DFT results

According to r2SCAN+rVV10 with HSE06 band edges, monolayer PtSe2 on Ir(110) (remark: the sheet didn't stay whole; this method failed a lab check: a barrier's change between two contacts, against spectra) has an n-type Schottky barrier of 1.06 eV and a p-type Schottky barrier of 0.678 eV.
According to r2SCAN+rVV10 with HSE06 band edges, C2/c Ta<sub>2</sub>O<sub>5</sub>(110) with a P6<sub>3</sub>mc BeO(10-10) overlayer has a valence band offset E<sub>v</sub>(BeO) − E<sub>v</sub>(Ta<sub>2</sub>O<sub>5</sub>) of -0.780 eV and a conduction band offset E<sub>c</sub>(BeO) − E<sub>c</sub>(Ta<sub>2</sub>O<sub>5</sub>) of 4.13 eV.
At the r2SCAN+rVV10 level, Fm-3m Al(111) on top of Fm-3m Rb<sub>2</sub>S(111) (remark: this method failed a lab check: work of separation) shows a work of separation W<sub>sep</sub> of 0.420 J/m2.
According to r2SCAN+rVV10 with HSE06 band edges, Ibam SiSe<sub>2</sub>(010) with a Fm-3m CaSe(100) overlayer has a valence band offset E<sub>v</sub>(CaSe) − E<sub>v</sub>(SiSe<sub>2</sub>) of 1.50 eV and a conduction band offset E<sub>c</sub>(CaSe) − E<sub>c</sub>(SiSe<sub>2</sub>) of 1.69 eV.
According to r2SCAN+rVV10, a WTeS/BiTeBr heterobilayer has an adhesion energy of 12.8 meV/Å², an interlayer distance of 3.39 angstrom and a dipole-induced potential step at the interface of -0.0240 eV.
At the r2SCAN+rVV10 with HSE06 band edges level, R-3m RbLuS<sub>2</sub>(0001) with a Pmc2<sub>1</sub> AlInN<sub>2</sub>(110) [wurtzite (10-10)] overlayer shows a valence band offset E<sub>v</sub>(AlInN<sub>2</sub>) − E<sub>v</sub>(RbLuS<sub>2</sub>) of -2.04 eV and a conduction band offset E<sub>c</sub>(AlInN<sub>2</sub>) − E<sub>c</sub>(RbLuS<sub>2</sub>) of -2.76 eV.
According to r2SCAN+rVV10, P-31m InSiTe3(0001) on I41/a ZrGeO4(112) has a work of separation W<sub>sep</sub> of 0.307 J/m2, a minimum interfacial distance of 3.26 angstrom and an interfacial dipole shift of -0.290 eV.
At the r2SCAN+rVV10 level, Im-3m Li(110) on top of P4<sub>2</sub>/mnm Ti<sub>2</sub>N(111), coincidence cell 4 shows a work of separation W<sub>sep</sub> of 2.05 J/m2, a minimum interfacial distance of 1.99 angstrom and a work function difference (Li minus Ti<sub>2</sub>N) of -0.826 eV.
According to r2SCAN+rVV10 with HSE06 band edges, Fm-3m HfC(100) on P21 Te2O5(001) (remark: this method failed a lab check: a barrier's change between two metals on one substrate) has an n-type Schottky barrier of 1.29 eV and a p-type Schottky barrier of 2.05 eV.
As measured, RuSi (P213) has a density of 8.3 g/cm³ (cubic, T^4). At the r2SCAN level, FeSi-type RuSi (P2<sub>1</sub>3, #198) shows a ρ of 8.24 g/cm3, a signed distance to the hull of all other phases (positive above) of -77 meV atom⁻¹ and a cohesive energy of 6.13 eV/atom.
At the r2SCAN+rVV10 with HSE06 band edges level, P4/nmm BiOCl(001) with a P-1 CaGe<sub>2</sub>O<sub>5</sub>(010) overlayer shows a valence band offset E<sub>v</sub>(CaGe<sub>2</sub>O<sub>5</sub>) − E<sub>v</sub>(BiOCl) of -1.17 eV and a conduction band offset E<sub>c</sub>(CaGe<sub>2</sub>O<sub>5</sub>) − E<sub>c</sub>(BiOCl) of 0.138 eV.
At the r2SCAN level, zinc-blende InN shows a work of adhesion to the (10−10) face of GaN calculated with the r²SCAN meta-GGA of 1.07 J/m2.
According to r2SCAN+rVV10, Pm-3m TbZn(100) on top of Fm-3m HfN(100) has a work of separation W<sub>sep</sub> of 2.19 J/m2, a minimum interfacial distance of 2.13 angstrom and a work function difference (TbZn minus HfN) of 1.98 eV.
According to r2SCAN+rVV10 with HSE06 band edges, Fm-3m Ar(111) on Fm-3m SrF2(111) has a valence band offset E<sub>v</sub>(Ar) − E<sub>v</sub>(SrF<sub>2</sub>) of -1.57 eV and a conduction band offset E<sub>c</sub>(Ar) − E<sub>c</sub>(SrF<sub>2</sub>) of -0.230 eV.
At the r2SCAN+rVV10 with HSE06 band edges level, R-3c Al<sub>2</sub>O<sub>3</sub>(0001) with a R-3 NaBiO<sub>3</sub>(0001) overlayer shows a valence band offset E<sub>v</sub>(NaBiO<sub>3</sub>) − E<sub>v</sub>(Al<sub>2</sub>O<sub>3</sub>) of -1.44 eV and a conduction band offset E<sub>c</sub>(NaBiO<sub>3</sub>) − E<sub>c</sub>(Al<sub>2</sub>O<sub>3</sub>) of -7.00 eV.
According to r2SCAN+rVV10, the interface between Mg(0001) and rock salt-structured MgO(001) (remark: this method failed a lab check: a work of adhesion's change between two substrates) has a work of separation W<sub>sep</sub> of 0.430 J/m2, a work of adhesion W<sub>ad</sub> (at most 2γ_metal) of 0.431 J/m2 and a wetting angle of 110 deg.